First-principles data

- LaRh (Cmcm): r2SCAN real part of the dielectric function at 633 nm 1.7, dielectric loss factor ε″ at 633 nm wavelength 27
- PtAg2Au4 (C2/m): r2SCAN real part of the dielectric function at 633 nm -10, dielectric loss factor ε″ at 633 nm wavelength 14
- L12 TiPd<sub>3</sub>: r2SCAN real part of the dielectric function at 633 nm 3.8, dielectric loss factor ε″ at 633 nm wavelength 60
- PdP<sub>3</sub> (Im-3): r2SCAN real part of the dielectric function at 633 nm 16, dielectric loss factor ε″ at 633 nm wavelength 21
- YPd7Cu5 (Imm2): r2SCAN real part of the dielectric function at 633 nm -3.9, dielectric loss factor ε″ at 633 nm wavelength 20
- B2 ErMg: r2SCAN real part of the dielectric function at 633 nm -3.3, dielectric loss factor ε″ at 633 nm wavelength 17
- Y<sub>4</sub>NiIr<sub>2</sub> (R-3m): r2SCAN real part of the dielectric function at 633 nm -2.7, dielectric loss factor ε″ at 633 nm wavelength 15
- Sc<sub>3</sub>HfIr<sub>2</sub> (Pmc2<sub>1</sub>): r2SCAN real part of the dielectric function at 633 nm 3.5, dielectric loss factor ε″ at 633 nm wavelength 19
- Y<sub>2</sub>PdCu<sub>3</sub> (Pmm2): r2SCAN real part of the dielectric function at 633 nm -10, dielectric loss factor ε″ at 633 nm wavelength 9.3
- HfTi2Mo (Immm): r2SCAN real part of the dielectric function at 633 nm 4.0, dielectric loss factor ε″ at 633 nm wavelength 22
- Ir<sub>2</sub>Al<sub>9</sub> (P2<sub>1</sub>/c): r2SCAN real part of the dielectric function at 633 nm 5.3, dielectric loss factor ε″ at 633 nm wavelength 26
- Ti<sub>2</sub>Ni<sub>2</sub>Sb (P4/mbm): r2SCAN real part of the dielectric function at 633 nm 0.11, dielectric loss factor ε″ at 633 nm wavelength 33
- CuGaAl<sub>4</sub> (C2/m): r2SCAN real part of the dielectric function at 633 nm -36, dielectric loss factor ε″ at 633 nm wavelength 31
- Ca<sub>5</sub>Cu<sub>2</sub>Cd (I4/mcm): r2SCAN real part of the dielectric function at 633 nm -11, dielectric loss factor ε″ at 633 nm wavelength 8.1
- Sc<sub>4</sub>CuGa<sub>3</sub> (R-3m): r2SCAN real part of the dielectric function at 633 nm 3.5, dielectric loss factor ε″ at 633 nm wavelength 23
- Ti<sub>3</sub>RhP<sub>2</sub> (P-4m2): r2SCAN real part of the dielectric function at 633 nm 0.40, dielectric loss factor ε″ at 633 nm wavelength 24